Simulation summary

Ti4ZrHfN6 (P3m1), C-on-N substitution (site 2 of 6), 1 of 24 replaced by HSE06 => substitution energy 1.26 eV
AlIr2TiY (I-4m2) by HISS => density of states within about 0.4 eV of the Fermi level 0.489 states/eV per atom
(10-10) Os2U surface (P63/mmc), 14.0 Å thick by MACE-MPA-0 (machine-learned potential) => surface energy 2.27 J/m2
Sc3Pd7 (C2/m), (100) surface, 7.0 Å film by r2SCAN+SOC => work function 3.65 eV
KSnF3 (R-3), (10-11) surface, 21.4 Å film by r²SCAN => electron affinity 1.09 eV
(11-20) ordered In0.6Al0.4P0.8Sb0.2 surface (R3m), 8.3 Å thick by r2SCAN+D4 (remark: doubtful: it includes the strain energy of another functional's geometry) => surface energy 0.78 J/m2
rock-salt SnTe, Co-on-Sn substitution, 1 of 16 replaced by PBEsol+DMFT => largest lasting moment of a d shell in the paramagnet 2.913 μB, largest instantaneous moment of a d shell 2.942 μB
TiZrHfCo6Si6 (Fmm2) by r²SCAN => density 7.162 g/cm³, mean distance to the nearest neighbour 2.337 Å, lattice constant a 5.211 Å, lattice constant b 9.567 Å, lattice constant c 15.62 Å, mean distance from Zr to its 16 nearest neighbours 2.942 Å
ordered Ga0.5Al0.5P0.75As0.25 (Pm), neutral vacant As site, 32 atoms per supercell, pure elements as reference by PET-OMat-S (machine-learned potential) => formation energy 3.25 eV
Ru3Ca2O8 (P1), P-on-O substitution (site 7 of 8), 1 of 16 replaced by PBEsol (remark: doubtful) => substitution energy 3.05 eV
rock-salt InN by B1WC => calculated widest gap near the Fermi level 0.929 eV, calculated gap between filled and empty levels 0.929 eV [measured: InN (phase not stated): band gap = 0.7 eV (approximate, revised value)]
LaNa2SbTe4 (P2/m), Bi-on-Te substitution (next to 1 La, 3 Na and 2 Sb), 1 of 16 replaced by r²SCAN => net spin moment of the cell 0.999 μB, largest spin moment on one atom 0.338 μB